Calculated properties

In4IrSr (space group Pmma), p-type carriers; r2SCAN with spin–orbit coupling (remark: The undoped crystal's own electrons and holes change the coefficient by 10 μV/K or more up to 10²¹ per cm³ at 300 K, up to 10²¹ at 600 K and up to 10²¹ at 900 K, and the second set's often at heavier doping and lower temperature too. Those values hang on the overlap, and on giving electrons and holes the same relaxation time); thermopower S with 1e+18 carriers/cm³ at 600 K: 5 μV/K; thermopower S with 1e+19 carriers/cm³ at 600 K: 5 μV/K; thermopower S with 1e+20 carriers/cm³ at 600 K: 5 μV/K; thermopower S with 1e+21 carriers/cm³ at 600 K: 4 μV/K
BiSe3Te (space group P21/m), p-type carriers; r2SCAN with spin–orbit coupling (remark: The undoped crystal's own electrons and holes change the coefficient by 10 μV/K or more up to 10²¹ per cm³ at 300 K, up to 10²¹ at 600 K and up to 10²¹ at 900 K, and the second set's often at heavier doping and lower temperature too. Those values, of which some even have their sign reversed, hang on the overlap, and on giving electrons and holes the same relaxation time. r2SCAN can close a real gap. HSE06 gives these bands no gap); thermopower S with 1e+18 carriers/cm³ at 600 K: 0 μV/K; thermopower S with 1e+19 carriers/cm³ at 600 K: 0 μV/K; thermopower S with 1e+20 carriers/cm³ at 600 K: 0 μV/K